First-principles data

rhombohedral CaCN<sub>2</sub> (11-20)/tetragonal AlGaAs<sub>2</sub> (112) [zincblende (110)] by r2SCAN+rVV10 with HSE06 band edges => band offset VBM(CaCN<sub>2</sub>) − VBM(AlGaAs<sub>2</sub>) -1.74 eV, band offset CBM(CaCN<sub>2</sub>) − CBM(AlGaAs<sub>2</sub>) 1.37 eV
orthorhombic MgGeN<sub>2</sub> (010)/orthorhombic InGaN<sub>2</sub> (010) [wurtzite (10-10)] by r2SCAN+rVV10 with HSE06 band edges => band offset VBM(MgGeN<sub>2</sub>) − VBM(InGaN<sub>2</sub>) 0.05 eV, band offset CBM(MgGeN<sub>2</sub>) − CBM(InGaN<sub>2</sub>) 2.62 eV
hexagonal WSe<sub>2</sub> (0001)/foordite SnNb<sub>2</sub>O<sub>6</sub> (100) by r2SCAN+rVV10 with HSE06 band edges => band offset VBM(WSe<sub>2</sub>) − VBM(SnNb<sub>2</sub>O<sub>6</sub>) 0.56 eV, band offset CBM(WSe<sub>2</sub>) − CBM(SnNb<sub>2</sub>O<sub>6</sub>) -0.51 eV
tetragonal SrHCl (001)/tetragonal Si<sub>3</sub>Ge (210) [diamond structure (310)] by r2SCAN+rVV10 with HSE06 band edges => band offset VBM(SrHCl) − VBM(Si<sub>3</sub>Ge) -2.21 eV, band offset CBM(SrHCl) − CBM(Si<sub>3</sub>Ge) 2.01 eV
rhombohedral CuAlO<sub>2</sub> (01-12)/rhombohedral SrCN<sub>2</sub> (01-12) by r2SCAN+rVV10 with HSE06 band edges => band offset VBM(CuAlO<sub>2</sub>) − VBM(SrCN<sub>2</sub>) 0.52 eV, band offset CBM(CuAlO<sub>2</sub>) − CBM(SrCN<sub>2</sub>) -0.39 eV
tetragonal CdZnTe<sub>2</sub> (112) [zincblende (110)]/chalcopyrite AgInTe<sub>2</sub> (110), lattice match 2 by r2SCAN+rVV10 (remark: not checked against measurements) => band offset VBM(CdZnTe<sub>2</sub>) − VBM(AgInTe<sub>2</sub>) -0.22 eV, band offset CBM(CdZnTe<sub>2</sub>) − CBM(AgInTe<sub>2</sub>) 0.51 eV
orthorhombic Sr<sub>2</sub>Nb<sub>2</sub>O<sub>7</sub> (010)/orthorhombic perovskite YScO<sub>3</sub> (001) by r2SCAN+rVV10 with HSE06 band edges => band offset VBM(Sr<sub>2</sub>Nb<sub>2</sub>O<sub>7</sub>) − VBM(YScO<sub>3</sub>) -1.90 eV, band offset CBM(Sr<sub>2</sub>Nb<sub>2</sub>O<sub>7</sub>) − CBM(YScO<sub>3</sub>) -4.15 eV
cubic BaF2(111) on cubic Tl2PtCl6(111) by r2SCAN+rVV10 with HSE06 band edges => band offset VBM(BaF<sub>2</sub>) − VBM(Tl<sub>2</sub>PtCl<sub>6</sub>) -1.65 eV, band offset CBM(BaF<sub>2</sub>) − CBM(Tl<sub>2</sub>PtCl<sub>6</sub>) 4.63 eV
P-4m2 InGaAs2(112) [zincblende (110)] on I-42d ZnGeAs2(110), fit 2 by r2SCAN+rVV10 with HSE06 band edges (remark: not checked against measurements) => band offset VBM(InGaAs<sub>2</sub>) − VBM(ZnGeAs<sub>2</sub>) 0.02 eV, band offset CBM(InGaAs<sub>2</sub>) − CBM(ZnGeAs<sub>2</sub>) -0.44 eV
orthorhombic MgTe<sub>2</sub>O<sub>5</sub> (001)/t-ZrO<sub>2</sub> (001) by r2SCAN+rVV10 with HSE06 band edges => band offset VBM(MgTe<sub>2</sub>O<sub>5</sub>) − VBM(ZrO<sub>2</sub>) 2.06 eV, band offset CBM(MgTe<sub>2</sub>O<sub>5</sub>) − CBM(ZrO<sub>2</sub>) -0.36 eV
B3 BeTe (110)/cubic Ba<sub>2</sub>MgWO<sub>6</sub> (110) by r2SCAN+rVV10 with HSE06 band edges => band offset VBM(BeTe) − VBM(Ba<sub>2</sub>MgWO<sub>6</sub>) 3.38 eV, band offset CBM(BeTe) − CBM(Ba<sub>2</sub>MgWO<sub>6</sub>) 1.47 eV
cubic Ge (100)/tetragonal ZnSiAs<sub>2</sub> (100), lattice match 3 by r2SCAN+rVV10 with dielectric-dependent hybrid r2SCAN band edges (remark: this method missed its lab check) => band offset VBM(Ge) − VBM(ZnSiAs<sub>2</sub>) 0.93 eV, band offset CBM(Ge) − CBM(ZnSiAs<sub>2</sub>) -0.23 eV
monoclinic HfSe<sub>3</sub> (001)/C-type Lu<sub>2</sub>O<sub>3</sub> (110) by r2SCAN+rVV10 with HSE06 band edges => band offset VBM(HfSe<sub>3</sub>) − VBM(Lu<sub>2</sub>O<sub>3</sub>) 0.78 eV, band offset CBM(HfSe<sub>3</sub>) − CBM(Lu<sub>2</sub>O<sub>3</sub>) -4.11 eV
F-43m CdS(100) on C2/m Ga2O3(100) by r2SCAN+rVV10 with HSE06 band edges => band offset VBM(CdS) − VBM(Ga<sub>2</sub>O<sub>3</sub>) 1.91 eV, band offset CBM(CdS) − CBM(Ga<sub>2</sub>O<sub>3</sub>) -0.14 eV
I-42d CdSnP2(101) on I-42d ZnSnP2(101), fit 3 by r2SCAN+rVV10 with HSE06 band edges (remark: not checked against measurements) => band offset VBM(CdSnP<sub>2</sub>) − VBM(ZnSnP<sub>2</sub>) -0.01 eV, band offset CBM(CdSnP<sub>2</sub>) − CBM(ZnSnP<sub>2</sub>) -0.53 eV
tetragonal AgInSe<sub>2</sub> (103)/chalcopyrite CuAlTe<sub>2</sub> (103), lattice match 2 by r2SCAN+rVV10 with HSE06 band edges (remark: not checked against measurements) => band offset VBM(AgInSe<sub>2</sub>) − VBM(CuAlTe<sub>2</sub>) -0.45 eV, band offset CBM(AgInSe<sub>2</sub>) − CBM(CuAlTe<sub>2</sub>) -1.68 eV
tetragonal Ga<sub>2</sub>AsP (100) [zincblende (110)]/tetragonal AlGaAs<sub>2</sub> (100) [zincblende (110)] by hybrid DFT (HSE06) (remark: not checked against measurements) => band offset VBM(Ga<sub>2</sub>AsP) − VBM(AlGaAs<sub>2</sub>) 0.04 eV, band offset CBM(Ga<sub>2</sub>AsP) − CBM(AlGaAs<sub>2</sub>) 0.04 eV
tetragonal ZnSiAs<sub>2</sub> (100)/orthorhombic AlInN<sub>2</sub> (100) [wurtzite (11-20)] by r2SCAN+rVV10 with HSE06 band edges => band offset VBM(ZnSiAs<sub>2</sub>) − VBM(AlInN<sub>2</sub>) 1.48 eV, band offset CBM(ZnSiAs<sub>2</sub>) − CBM(AlInN<sub>2</sub>) 0.66 eV
R-3c LaAlO3(10-14) on F-43m AlP(110) by r2SCAN+rVV10 with HSE06 band edges => band offset VBM(LaAlO<sub>3</sub>) − VBM(AlP) -3.17 eV, band offset CBM(LaAlO<sub>3</sub>) − CBM(AlP) -0.19 eV
t-HfO<sub>2</sub> (100)/tetragonal MgH<sub>2</sub> (110) by r2SCAN+rVV10 with HSE06 band edges => band offset VBM(HfO<sub>2</sub>) − VBM(MgH<sub>2</sub>) -0.87 eV, band offset CBM(HfO<sub>2</sub>) − CBM(MgH<sub>2</sub>) 0.55 eV
cubic RuSi (100)/monoclinic Ba<sub>3</sub>As<sub>14</sub> (001) by r2SCAN+rVV10 with HSE06 band edges => band offset VBM(RuSi) − VBM(Ba<sub>3</sub>As<sub>14</sub>) 0.91 eV, band offset CBM(RuSi) − CBM(Ba<sub>3</sub>As<sub>14</sub>) -0.15 eV
tetragonal CuInSe<sub>2</sub> (110)/tetragonal InGaP<sub>2</sub> (100) [zincblende (110)] by r2SCAN+rVV10 (remark: not checked against measurements) => band offset VBM(CuInSe<sub>2</sub>) − VBM(InGaP<sub>2</sub>) 0.43 eV, band offset CBM(CuInSe<sub>2</sub>) − CBM(InGaP<sub>2</sub>) -0.94 eV
cubic AlP (110)/tetragonal ZnGeAs<sub>2</sub> (110), lattice match 4 by r2SCAN+rVV10 (remark: this method missed its lab check) => band offset VBM(AlP) − VBM(ZnGeAs<sub>2</sub>) -1.17 eV, band offset CBM(AlP) − CBM(ZnGeAs<sub>2</sub>) 0.12 eV
CaFe2O4-type SrY<sub>2</sub>O<sub>4</sub> (001)/cubic Rb<sub>2</sub>TeCl<sub>6</sub> (100) by r2SCAN+rVV10 with HSE06 band edges => band offset VBM(SrY<sub>2</sub>O<sub>4</sub>) − VBM(Rb<sub>2</sub>TeCl<sub>6</sub>) 0.71 eV, band offset CBM(SrY<sub>2</sub>O<sub>4</sub>) − CBM(Rb<sub>2</sub>TeCl<sub>6</sub>) 2.93 eV